Calculated properties

We ran r²SCAN on an O atom (bonded to 2 In and 1 Ga; 3.06 Å from the defect) at interstitial H (charge -1; as a hydroxyl; nearest metals Zn at 2.4 Å, Zn at 2.6 Å, In at 2.8 Å, In at 2.8 Å and In at 2.9 Å) in InGaZnO4 with an amorphous structure (remark: not checked against measurements; a learned potential made the glass; it may ionize in a larger cell; metals trap two of the electrons, and in HSE06 such forms are almost never as stable as charge +1; without the cell's charged background, about 0.2 eV higher per unit of positive charge; with the core hole its sign may differ) and found that its initial-state O 1s core-level binding energy shift relative to the O average in the defect-free film is 0.17 eV and its initial-state chemical shift of the O 1s XPS binding energy from the same atom's defect-free value is -0.06 eV.